First-principles data

crystal, space group, case, theory, remark, surface energy [J/m2]
NiPdCs4Sb4(010), "C2/m, #12", 11.3 Å thick, GGA-PBEsol, "doubtful: the cells may differ in a second way, such as a distortion that only some of them made, so their differences needn't come from the stated change", 0.24
LiAgCl2(10-10), "R-3m, #166", 8.6 Å thick, r²SCAN, -, 0.34
K2NiF4-type CrSr2O4(001), -, 19.1 Å thick, r²SCAN, doubtful: it includes the strain energy of another functional's geometry, 0.70
NiCoGeSi(010), "Pmc21, #26", 5.8 Å thick, revPBE, doubtful: it includes the strain energy of another functional's geometry, 1.92